LiLuO2 (I41/amd): theory against experiment

Lattice constant a
- calculated, hybrid DFT (HSE06): 4.359 Å
- calculated, DFT (r2SCAN): 4.366 Å
- calculated, DFT (PBEsol): 4.31 Å
- lab: 4.37 Å (α-RELiO2 (α-FeLiO2 type))

Lattice constant c
- calculated, DFT (PBEsol): 9.884 Å
- calculated, DFT (r2SCAN): 9.951 Å
- calculated, hybrid DFT (HSE06): 10.16 Å
- lab: 9.95 Å (tetragonal, α-LiFeO2 type, X-ray diffraction)
- lab: 9.995 Å (α-RELiO2 (α-FeLiO2 type))